Simulation summary

At the DFT-PBE level, neutral Te on the Bi site in a sheet of Bi2Te2S (35-site supercell) shows a height between the outermost atoms of 7.080 Å, a mean outward shift of the defect site's first shell of neighbours of -0.040 Å and a largest shift of a host atom of 0.083 Å.